Calculated properties

(11-20) Sr3Ca5 surface in R-3m, no. 166, 8.0 Å film / optB88-vdW / calculated band gap: 0.0 eV
NbSn2S6 in C2/m, no. 12, 2D slab, 2 layers / HISS / calculated band gap: 0.0 eV
(11-20) Pb3CdTe4 surface in R-3m, no. 166, 11.2 Å film / SOGGA / calculated band gap: 0.7 eV
Sc3SeTe2 in C2/m, no. 12 / HSE06 hybrid DFT / calculated band gap: 0.0 eV